At the HSE06+D3 level, defect chalcopyrite ZnGa2S4 (I-4, no. 82) shows a lattice constant a of 5.246 Å and a lattice constant c of 10.263 Å. Measurements on it find a = 5.274, c = 10.44 Å (defect chalcopyrite, 298 K, structure uncertain).